Within ωB97M-V/SMD//B3LYP-D4 with no outer waters, [MoO2Cl(OH)2]2- (solvent: water) (trigonal bipyramidal, doublet) is found to have a Wiberg bond order of the Mo–Cl bond of 0.36, a min. WBI(Mo=O) of 1.47, a highest WBI among the Mo–oxo bonds of 1.48 and a Wiberg index W_Mo–OH of 0.59. Within HISS, Ge dangling bond with two Ge and one O back bonds near the Ge(001)/HfO2 interface (0.4 Å into the Ge from interface 2, the lower (001) face of Ge against HfO2, total charge +1, reaction: Ge-H + H on an anion → bare Ge + H2) (remark: one path at one site in one model; the bonds that change differ from those named; may include a change elsewhere in the stack; the end differs between HSE06 and r2SCAN; not checked against measurements) is found to have an energy of the final state with respect to the bare neutral dangling bond, a free H2 molecule and a hole at the germanium valence band maximum of -0.29 eV. Within r2SCAN+rVV10, a free-standing (100)-cut membrane of rutile-structured TiO2 (P42/mnm) comprising 6 cationic layers (2×2 lateral supercell (A = 54 Å²), top and bottom surfaces each carrying 3 H2O) (remark: not checked against measurements; these methods wrongly put other TiO2 phases below rutile) is found to have an E − E(bulk P42/mnm rutile + free H2O) at 0 K of 13.3 meV per cation. 1/6[11-2](111) slip in platinum (space group Fm-3m) (3% out-of-plane tensile strain, with work against the resulting constant stress counted in the energy) was studied in LDA on r2SCAN geometries (remark: not checked against measurements), where its generalized stacking fault energy (GSFE) at the end of the slip path, relaxed only normal to the fault plane equals 266 mJ/m². The oxygen vacancy in polar orthorhombic hafnium dioxide (space group Pca2_1) (O site type: 4 × Hf at mean 2.18 Å, spin polarization 0 μB at q = 0 and 1 μB at q = -1) was studied in HISS (remark: this method missed its lab check), where its (0/-1) level relative to the valence band maximum equals 6.07 eV and its (0/-1) level's depth below the conduction band minimum equals 0.90 eV. gaseous B(SiH3)Cl2 (name: dichloro(silyl)borane) was studied in r2SCAN-D4//ωB97X-D3(BJ) (remark: not checked against measurements), where its vertical ionization potential equals 10.21 eV, its IP_ad equals 9.45 eV, its vertical electron affinity (VEA) equals 0.57 eV, its adiabatic electron affinity equals 0.98 eV and its vertical detachment energy (VDE) of the anion equals 1.41 eV. Within r2SCAN-D4/SMD//B3LYP-D4 with no outer waters, the aqueous conversion of [MoOF2(OH)(H2O)2] (distorted octahedral, doublet) to [MoOF2(OH)(H2O)] (trigonal bipyramidal, doublet) (stoichiometry completed with H₂O(l)) (remark: not checked against measurements; a structure keeps a stray imaginary mode) is found to have a standard Gibbs energy change at 25 °C of 2.5 kJ/mol. Within r2SCAN+rVV10, an M-phase (P21/c) ZrO2 (011) film with 8 layers of metal ions and vacuum on both sides (2×1 in-plane supercell, unpassivated) (remark: not checked against measurements; the k-mesh can miss a band edge) is found to have an average bulk-based EA of the two surfaces of 2.15 eV.